Calculated properties

HCl adsorbed on bare α-quartz SiO2(0001), closed by siloxane bridges, coverage 0.70 per nm², intact / HSE06-D3//r2SCAN+rVV10 (remark: not checked against measurements) / E_ads (negative for stable adsorption): -0.24 eV
AlMe2Cl adsorbed on Si(100)-(2×1), with one NH2 and one H on each dimer, and every NH2 on the same side of the row, molecular adsorbate, areal density 0.85 nm⁻² / r2SCAN+rVV10 (remark: not checked against measurements; counts from the monomer, though the vapour can be largely dimers) / E_ads (negative for stable adsorption): -1.63 eV
SiMe3(NMe2) adsorbed on fluorinated α-Al2O3(0001), with 15.3 bridging F per nm², molecular adsorbate, areal density 0.73 nm⁻² / RPA@PBEsol//r2SCAN+rVV10 (remark: not checked against measurements) / E_ads (negative for stable adsorption): -0.30 eV
CH3CH(CH3)OH adsorbed on Ru(0001) precovered with 1.3 PhEt per nm², 1.59 nm² cell, PhEt: ethylbenzene / rev-vdW-DF2 (remark: this method missed its lab check on clean surfaces) / adsorption energy (negative values indicate binding): -0.79 eV
benzene adsorbed on fluorinated monoclinic HfO2(-111), with 18.3 F per nm², molecular adsorbate, areal density 0.76 nm⁻² / ωB97M-V//r2SCAN+rVV10 (remark: not checked against measurements; the surface is metastable, as it has a lower form) / E_ads (negative for stable adsorption): -0.61 eV
Co(iPr-amd)2 adsorbed on Si-terminated CoSi2(111), iPr-amd: N,N'-diisopropylacetamidinate / r2SCAN+rVV10//rev-vdW-DF2 (remark: the same calculation in rev-vdW-DF2 missed its lab check; may be bound too weakly, as this method favours another spin) / adsorption energy (negative values indicate binding): -2.73 eV / formation energy referenced to solid Co and gas-phase CH4, NH3 and H2: 13.85 eV
MoOF4 adsorbed on Mo(110) / r2SCAN+rVV10//rev-vdW-DF2 (remark: the same calculation in rev-vdW-DF2 missed its lab check) / adsorption energy (negative values indicate binding): -4.19 eV / formation energy referenced to solid Mo and gas-phase HF, H2O and H2: -5.44 eV
Hf(OMe)4 adsorbed on β-Si3N4(0001) with 6.0 F and 6.0 NH per nm², molecular adsorbate, areal density 0.67 nm⁻² / HSE06-D3//r2SCAN+rVV10 (remark: not checked against measurements; counts from the monomer, though the vapour can be largely dimers; at best metastable, as a reacted form is lower in r2SCAN+rVV10) / E_ads (negative for stable adsorption): -0.88 eV